Calculated properties

Compound  Case  Theory  Remark  Result
bare Pt(111)  one impact of a neutral 14.3 eV Xe atom, incident at 45° from the normal, on a line that passes 1.72 Å from Pt at the top and 1.99 Å from Pt at the top, slab at 0 K, depths below the host's highest atom, negative above it  r2SCAN molecular dynamics  one trajectory, not a mean  instantaneous projectile kinetic energy (t = 80.5 fs) 9.87 eV; instantaneous projectile kinetic energy (t = 90.9 fs) 9.28 eV; instantaneous projectile kinetic energy (t = 127.8 fs) 7.88 eV; instantaneous projectile kinetic energy (t = 164.5 fs) 8.96 eV; instantaneous projectile kinetic energy (t = 218 fs) 9.06 eV; instantaneous projectile kinetic energy (t = 253.7 fs) 9.00 eV
bare W(110) surface  one impact of a neutral 50 eV Ar atom, normal incidence, impact parameters 0.87 Å to top-layer W and 0.84 Å to W at depth 2.1 Å, slab at 0 K, depth measured from the topmost host atom, positive inward  r2SCAN molecular dynamics  one trajectory, not a mean  instantaneous projectile kinetic energy (t = 0.8 fs) 50.02 eV; instantaneous projectile kinetic energy (t = 5 fs) 49.98 eV; instantaneous projectile kinetic energy (t = 9.2 fs) 49.75 eV; instantaneous projectile kinetic energy (t = 13.4 fs) 48.67 eV; instantaneous projectile kinetic energy (t = 17.7 fs) 41.72 eV; instantaneous projectile kinetic energy (t = 22.9 fs) 17.08 eV
bare Si(100), with buckled dimers (p(2×2))  one impact of a neutral 25 eV He atom, incident along the normal, on a line that passes 1.79 Å from Si at the top and 0.84 Å from Si 1.4 Å below the top, slab at 0 K, depths below the host's highest atom, negative above it  r2SCAN molecular dynamics  one trajectory, not a mean  instantaneous projectile kinetic energy (t = 12.4 fs) 15.96 eV; instantaneous projectile kinetic energy (t = 14.8 fs) 14.45 eV; instantaneous projectile kinetic energy (t = 47.7 fs) 2.97 eV; instantaneous projectile kinetic energy (t = 55.9 fs) 10.32 eV; instantaneous projectile kinetic energy (t = 142.7 fs) 1.63 eV; instantaneous projectile kinetic energy (t = 252.4 fs) 1.34 eV
chlorinated monoclinic HfO2(-111), with 2.3 terminal Cl and 6.9 bridging Cl per nm²  one impact of a neutral 25 eV Ar atom, incident at 90° to the surface plane, undeflected path 0.48 Å from Cl and 1.72 Å from Hf, respectively 1.1 Å above and 0.6 Å below the highest host atom, depth positive below that atom, target temperature 0 K  r2SCAN molecular dynamics  one trajectory, not a mean  instantaneous projectile kinetic energy (t = 50 fs) 1.32 eV; instantaneous projectile kinetic energy (t = 92.8 fs) 0.05 eV; instantaneous projectile kinetic energy (t = 175.4 fs) 0.32 eV; instantaneous projectile kinetic energy (t = 250.4 fs) 0.77 eV; instantaneous projectile kinetic energy (t = 303.7 fs) 1.54 eV; instantaneous projectile kinetic energy (t = 348.7 fs) 1.72 eV